Within PBEsol+DMFT, MgRh4Al3 (space group P4/mmm) is found to have a highest long-lived on-site d-electron moment in the paramagnetic (PM) phase of 0.000 Bohr magnetons, a largest equal-time local magnetic moment of any d shell of 1.092 Bohr magnetons and a quasi-particle mass in units of the bare band mass of 1.078.

YPd4Cu2Si (space group R-3m) was studied in PBEsol+DMFT, where its highest long-lived on-site d-electron moment in the paramagnetic (PM) phase equals 0.015 Bohr magnetons, its largest equal-time local magnetic moment of any d shell equals 0.687 Bohr magnetons and its quasi-particle mass in units of the bare band mass equals 1.007.